HSE run on orthorhombic CoPTe (Pmn2_1, #31), neutral Te-on-P antisite defect, 24-atom cell, chemical potentials of the pure elements (remark: doubtful: it includes the strain energy of another functional's geometry) finished: formation energy = 1.32 eV